Calculated properties

crystal & space group & functional & remark & mixing energy relative to Sc$_{2}$InAl$_{2}$N$_{5}$ and Sc$_{2}$InGa$_{2}$N$_{5}$ in the R$\bar{3}$m structure [meV per atom] \\
\hline
Sc$_{2}$InAlGaN$_{5}$ & No. 12 & LDA & doubtful: it includes the strain energy of another functional's geometry & 3.792 \\